r²SCAN+rVV10//rev-vdW-DF2 predicts that the elementary step MoO(OH)Br$_{2}$* + * → MoOBr$_{2}$* + OH* on Si-terminated Mo$_{5}$Si$_{3}$(110) (remark: this method puts whole depositions too far uphill) has a reaction energy with each species adsorbed separately of -0.24 eV. RPBE//rev-vdW-DF2 gives CH$_{3}$CH$_{2}$I(a) → CH$_{2}$CH$_{2}$I(a) + H(a) on the Ru(0001) surface with a preadsorbed oxygen density of 9.8 atoms/nm² (1.02 nm² surface supercell) (remark: not checked against measurements) a reaction energy with each species adsorbed separately of 1.17 eV. HSE06-D3(BJ)//r²SCAN+rVV10 gives the reaction O-H* + O-SiH2(NEt2)* → (O)2SiH2* + HNEt2 (later ligand exchange; following O-H* + SiH2(NEt2)2 → O-SiH2(NEt2)* + HNEt2; the grafted Si is bonded to one O of the surface) on hydroxylated monoclinic HfO2(-111), with 2.3 terminal OH and 2.3 bridging OH per nm² (1.31 nm² cell) (remark: not checked against measurements) a reaction energy to separated products at the most favourable site found of 0.70 eV. RPBE//rev-vdW-DF2 gives the reaction Ni(EtCp)* + H* → Ni* + EtCpH* on Ni/Si-terminated NiSi(010) (axes b < a < c) (EtCpH: 1-ethylcyclopentadiene) (remark: this method puts whole depositions too far uphill) a reaction energy with each species adsorbed separately of -0.25 eV. rev-vdW-DF2//r²SCAN+rVV10 gives the etch step (*Ge)2(*GeF)GeF + Br(g) → (*Ge)2GeBrF + *GeF• (Br• breaking the Ge-Ge dimer bond) on mono-F-terminated Ge(100)-(2×1) (one F bonded to each dimer atom) (surface unit cell of 1.28 nm²) (remark: not checked against measurements; without the halogen atom's spin-orbit coupling) an energy of the product relative to the separated reactants of -2.12 eV. r²SCAN+rVV10//rev-vdW-DF2 gives the surface step Al(CH$_{3}$CH(CH$_{2}$)CH$_{3}$)2* + CuI* → Al(CH$_{3}$CH(CH$_{2}$)CH$_{3}$)2I* + Cu* at θ-CuAl$_{2}$ (101), Al/Cu termination (remark: this method puts whole depositions too far uphill) a reaction energy with each species adsorbed separately of 0.24 eV. rev-vdW-DF2 on r²SCAN+rVV10 geometries predicts that the reaction Si-Si + HCl → Si-Cl + H-Si of one molecule with one Si-Si bond in a-SiO_x with x = 1.75 (simulation cell: Si$_{40}$O$_{70}$) (one typical bond, r = 2.38 Å, attacked Si with CN_O = 3 and CN_Si = 1, leaving Si with CN_O = 3 and CN_Si = 1, leaving-atom angles to the bond 107°/108°/118°) (remark: the same calculation in r2SCAN+rVV10 missed its lab check on reaction energies; the glass is a bond-switching model) has an energy change on reaction, starting from the free gas and the gas-free glass (negative when favoured) of 0.47 eV. r²SCAN+rVV10//rev-vdW-DF2 gives the elementary step Al(CH3)Cl2* + * → AlCl2* + CH3* on Co(0001) (remark: this method puts whole depositions too far uphill; a bond is so stretched that an adsorbate may be little more than its pieces) a reaction energy with each species adsorbed separately of 0.07 eV. rev-vdW-DF2//r²SCAN+rVV10 predicts that the reaction SiH2(g) → SiH2* (addition to dangling bonds; the Si atom bridges the two sites) at two neighbouring top atoms (bare C and bare C) on otherwise H-covered diamond(111) (0.88 nm² cell) (remark: not checked against measurements; a structure isn't fully relaxed; its electronic state is in doubt) has an E(product) − E(separated reactants) of -4.20 eV. RPBE//rev-vdW-DF2 predicts that the splitting of CH$_{3}$NC(CH$_{2}$)NCH$_{3}$* into CH$_{3}$NCNCH$_{3}$* and CH$_{2}$* on the silicon-terminated (111) face of CoSi$_{2}$ already carrying 5.4 adsorbed chlorine atoms per square nanometer (1.12 nm² surface supercell) (remark: not checked against measurements; the surface itself rearranges; the layer rearranges into a lower form than its reference; the layer has a lower arrangement that the search missed) has a reaction energy with each species adsorbed separately of -0.31 eV. RPBE//rev-vdW-DF2 predicts that the decomposition of NH$_{3}$* to NH$_{2}$* + H* over Ir(111) in the presence of coadsorbed cyclopentadienyl (Cp) at 1.9 nm⁻² (1.61 nm² surface supercell) (remark: not checked against measurements; the layer rearranges into a lower form than its reference; the layer has a lower arrangement that the search missed) has a reaction energy with each species adsorbed separately of 0.34 eV. optB88-vdW//rev-vdW-DF2 gives the reaction CHC* → C2* + H* on Al-terminated Ni2Al3(10-11) (remark: not checked against measurements) a reaction energy with each species adsorbed separately of 0.23 eV. optB88-vdW//rev-vdW-DF2 gives the reaction Al(CH3)Cl* → Al(CH3)* + Cl* on Rh(100) (remark: this method puts whole depositions too far uphill) a reaction energy with each species adsorbed separately of -0.52 eV. ωB97M-V//r²SCAN+rVV10 predicts that the ligand transfer O* + PCl3 → O-PCl2* + Cl*, which hands Cl to a top Al atom (originally bonded to 3 O) on unmodified α-Al$_{2}$O$_{3}$(0001) surface (surface unit cell of 1.37 nm²) (remark: not checked against measurements; other bonds change too) has an energy of the product relative to the separated reactants of -4.96 eV. rev-vdW-DF2//r²SCAN+rVV10 predicts that the reaction N-TaCl4* + H → N-TaCl3* + HCl (ligand's removal by a hydrogen atom; following N-H* + TaCl5 → N-TaCl4* + HCl; the grafted Ta is bonded to one N of the surface) on θ-TaN(0001) with 1 ML NH on the bulk-continuation N sites (surface cell area 0.89 nm²) (remark: not checked against measurements; a structure isn't fully relaxed; its electronic state is in doubt; other bonds change too) has a ΔE$_{rxn}$ from the separated reactants to the adsorbed products, prior to desorption of -3.13 eV and a desorption energy of the volatile product of 0.53 eV. rev-vdW-DF2 gives the reaction CN* → C* + N* on Al/Co-terminated CoAl(110) precovered with 6.6 AlCl per nm² (0.91 nm² surface supercell) (remark: not checked against measurements; an adsorbed state may be short-lived) a reaction energy with each species adsorbed separately of 0.38 eV.